Crystal  System  Theory  Remark  Result
AlN(10-10) surface terminated by one NH2 per top-layer Al and one H per top-layer N  reaction N-AlMe(OiPr)* + H → N-Al(OiPr)(CH2)* + H2 (hydrogen abstraction by a radical; following N-H* + AlMe2(OiPr) → N-AlMe(OiPr)* + CH4; the grafted Al is bonded to one N and one NH2 of the surface), 0.93 nm² cell  rev-vdW-DF2//r²SCAN+rVV10  not checked against measurements  forward reaction barrier from the adsorbed state 0.32 eV; transition-state energy relative to the separated reactants -0.02 eV; reverse activation barrier measured from the adsorbed final state 0.37 eV
amorphous Al2O3 surface at a coverage of 7.2 OH per nm²  C atom (bonded to H, C and N; one of 2 alike) of intact adsorbed 1,3-dimethylimidazol-2-ylidene, coverage 0.90 per nm²  HSE06 ΔSCF on r²SCAN+rVV10 geometries  one small patch, and a learned potential made the glass; the surface is metastable, as it has a lower form  C 1s core-level binding energy (CLBE, from the surface's pre-adsorption vacuum level, aligned to one measured peak) 291.75 eV